Computed values

formula  symmetry  system  theory  remark  result
tetragonal TiO$_2$ (111) surface  P4$_2$/mnm  rutile-type structure, 15.3 Å slab, relaxed in the 1×1 cell, a corrugated cut whose sides interlock by 0.24 Å, with O outermost on both sides, on one of the slab's two faces, for the Ti atom 1.57 Å below the outermost atom  r²SCAN  may depend on the slab's thickness; the clean faces are a reconstruction, which may need heat to form  out-of-plane displacement Δz from the bulk site (positive outward) -0.30 Å; in-plane shift Δr$_∥$ from the bulk lattice site 1.76 Å; Bader charge 2.13 e; nearest Ti–O separation 1.605 Å
amorphous In-Ga-O with In:Ga = 2:1  -  O atom (bonded to 3 In and 1 Ga; 3.63 Å from the defect) at interstitial H (charge -1; as a hydroxyl; nearest metals Ga at 2.4 Å, In at 2.7 Å, In at 2.8 Å, Ga at 2.8 Å and In at 3.0 Å)  HSE06 on r2SCAN geometries  such values missed their lab check; a learned potential made the glass; it may ionize in a larger cell; metals trap two of the electrons, and in HSE06 such forms are almost never as stable as charge +1  ¹⁷O QCC (C_Q) 3.36 MHz
vapor-phase ligand metathesis of Ta(CH$_3$)$_3$Cl$_2$ with Ga(CH$_3$)$_3$ giving Ta(CH$_3$)$_4$Cl and Ga(CH$_3$)$_2$Cl  -  -  ωB97M-V//ωB97X-D3(BJ)  not checked against measurements  enthalpy change from reactants to products at 298 K 42.6 kJ/mol; ΔG$_r$ at 1 bar and 100 °C 35.4 kJ/mol; ΔG$_r$ at 1 bar and 200 °C 33.0 kJ/mol; ΔG$_r$ at 1 bar and 300 °C 30.4 kJ/mol; ΔG$_r$ at 1 bar and 400 °C 27.7 kJ/mol
monoclinic HfO$_2$  P2$_1$/c  aluminum–copper defect pair (Al$_{Hf}$–Cu$_{i}$), charge -2, atom: Cu with 3 O at 1.93 to 2.51 Å, 1 Al at 2.56 Å and 3 Hf at 2.56 to 2.75 Å, part of the defect  r2SCAN ΔSCF  such values missed their lab check, which had only other elements  Cu 2p XPS chemical shift vs. Cu on the Hf site (q = -3) 1.88 eV; initial-state term of ΔE$_B$(Cu 2p) (reference: Cu on the Hf site, defect charge -3) 2.57 eV; Cu 2p XPS shift due to final-state effects (referenced to copper substituting for hafnium in the -3 charge state) -0.69 eV
monoclinic ZrO$_2$  -  carbon at the oxygen position, on the O site with 3 Zr neighbours at a mean 2.09 Å, net spin 0 μB at charge +4 and 1 μB at charge +3  HISS  it has rearranged away from the named sites  mass-weighted displacement ΔQ between charge states +4 and +3 2.41 amu^½ Å; max. atomic displacement, +4/+3 0.21 Å
cubic ordered Ga$_{0.75}$Al$_{0.25}$P  P-43m  carbon at the phosphorus position, an ordered alloy, with the pure elements as reservoirs  HSE06  not checked against measurements  formation energy for E$_F$ in the middle of the band gap 2.34 eV; most stable charge state with the Fermi level at midgap -1 e; defect formation energy ΔH$_D$,q (q = -1, E$_F$ = E$_V$) 3.48 eV
pristine Mo(110)  -  C atom (in C2H6N; bonded to 3 H and N; one of 2 alike) of the adsorbed product of the step Hf(NMe2)4 → Hf(NMe2)3* + NMe2*, coverage 0.89 per nm²  r2SCAN ΔSCF on r2SCAN+rVV10 geometries  not checked against measurements; the product may have lower forms  core-level C 1s binding-energy shift (relative to C bonded to 3 H and N in gaseous Hf(NMe2)4, a mean over 8 such atoms, after adding the adsorbate-free surface's work function) -0.83 eV; initial-state part of the C 1s shift (relative to C bonded to 3 H and N in gaseous Hf(NMe2)4, a mean over 8 such atoms, after adding the adsorbate-free surface's work function) 1.61 eV; final-state (screening) part of the C 1s shift (relative to C bonded to 3 H and N in gaseous Hf(NMe2)4, a mean over 8 such atoms, after adding the adsorbate-free surface's work function) -2.44 eV
wurtzite GaN  P6$_3$mc  boron–tin defect pair (B$_{Ga}$–Sn$_{Ga}$), charge +1, atom: Sn with 4 N at 2.04 to 2.08 Å, part of the defect  HSE06 ΔSCF on r2SCAN geometries  such values missed their lab check, which had only other elements  Sn 3d XPS chemical shift vs. Sn on the Ga site (q = +1) 0.00 eV
a single Mn adatom at a close-packed step of Pt(100)  -  -  transition-state theory on r2SCAN+rVV10  this method missed its lab check on barriers  on-terrace surface-diffusion hopping rate per path at 25 °C 0.0041 s⁻¹; on-terrace surface-diffusion hopping rate per path at 100 °C 4.2 s⁻¹; on-terrace surface-diffusion hopping rate per path at 250 °C 11000 s⁻¹; on-terrace surface-diffusion hopping rate per path at 400 °C 920000 s⁻¹
cubic Au  Fm-3m  vacancy-mediated iron diffusion, on Au's site, paired with a vacancy of Au  r²SCAN  this method missed its lab check on differences between solutes  activation energy of diffusion with equilibrium vacancies 1.06 eV; Q at fixed vacancy concentration 0.63 eV
cyclo[CHCHCHCHCHCHCHCH] adsorbed on an Al/Cu-terminated η2-CuAl(001) slab (axes b < c < a)  -  -  rev-vdW-DF2  -  minimum adsorbate–surface C–Al distance 2.19 Å; max. C-C bond length (adsorbate) 1.45 Å
vacant O site in amorphous In–Zn oxide (In:Zn = 5:1)  -  Fermi level at the conduction band minimum, against ½O2  HSE06 (relaxed in HSE06)  a learned potential made the glass; not checked against measurements  standard deviation of the site-dependent formation energy for the charge state q = +2 0.59 eV